Simulation summary

1. silicon, complex of indium on a lattice site and platinum on a lattice site, charge state -1: r²SCAN (remark: such values missed their lab check; one k-point can split like atoms by about 0.3 eV; the frozen core may make Si's shifts 10 to 20% too large) initial-state ΔE$_B$(Si 2p), defective minus perfect crystal, for a single atom 4.6 Å from the defect centre (lower signed value of 2 site types there) -0.32 eV, Si 2p BE(defective) − BE(pristine), initial state only, 2-atom mean for the higher-valued of 2 kinds of site at 4.6 Å from the defect centre -0.23 eV